Simulation summary

Compound; Space group; Functional; Remark; Result
La-Ag-Al compound La3Ag3Al2; Pm; r2SCAN meta-GGA; the magnetic order is undecided; magnetic moment 0.0 μB/atom
IrPtSnSiSb; P21; r²SCAN+rVV10; -; formation energy -0.5 eV atom⁻¹